DFT results

monoclinic HfO2 [P21/c], C on O's site next to Sc on Hf's site, charge +1, spin 1, on the O site with 3 Hf at a mean 2.08 Å, about C1 symmetry, nucleus: O with 3 Hf at 2.05 to 2.12 Å, 2.74 Å from the atom with the most spin
functional: r2SCAN on HSE06 geometries
remark: the ground state is unsure
∫(ρ↑ − ρ↓) dV over the atom's Voronoi cell: 0.052 electrons